DFT results

Formula & Space group & Case & Functional & Remark & Result \\
\hline
orthorhombic GeSi$_2$O$_6$ & C222, orthorhombic & under biaxial strain of +1.6% in the (001) plane, other dimensions fixed & GGA-PBEsol & - & calculated band gap 4.20 eV \\
trigonal BaTeWO$_6$ & P3, trigonal & - & HSE & doubtful & hole mass (harmonic mean over directions) 4.815 m_e \\
monoclinic NiOF$_3$ & C2/m, monoclinic & -0.8% [010] uniaxial strain & HSEsol & doubtful: the run may have ended in a false, metastable or unconverged electronic or spin state & largest spin moment on one atom 2.137 μB \\
CaNi4In2Sn & R-3m & - & GGA-PBEsol & - & bulk modulus 49 GPa \\
monoclinic Sc$_3$S$_4$ & C2/m, monoclinic & -2.25% isotropic strain within the (010) plane & GGA-PBEsol & - & density of states within about 0.2 eV of the Fermi level 0.269 states/eV per atom; energy relative to the unstrained cell 10.25 meV/atom; mean in-plane stress, positive in tension -3.782 GPa \\
tetragonal Ca$_3$Ag$_2$In & P4/mmm, tetragonal & - & WC & doubtful & density of states within about 0.2 eV of the Fermi level 0.680 states/eV per atom \\
tetragonal AuCu$_2$In$_2$ & I4mm, tetragonal & - & r²SCAN & - & volume 17.8 Å³/atom \\
trigonal CsGaCdCl$_6$ & P312, trigonal & - & MS2 & doubtful: it includes the strain energy of another functional's geometry & formation energy -1.43 eV/atom \\
CaSn2S3 & I4/mmm & - & GGA-PBEsol & - & bulk modulus 60 GPa \\
orthorhombic PtSn$_4$ & Ccce, orthorhombic & +2.25% [010]/[001] shear strain & DFT-LDA & - & density of states within about 0.2 eV of the Fermi level 0.327 states/eV per atom \\
tetragonal Ti$_2$CoPt$_2$CuAl$_2$ & P$\bar{4}$m2, tetragonal & - & N12 & not the ground state; doubtful: it includes the strain energy of another functional's geometry & formation energy -0.72 eV/atom \\
fcc Kr & Fm$\bar{3}$m, cubic & - & DFT-LDA & - & volume 37.8 Å³/atom \\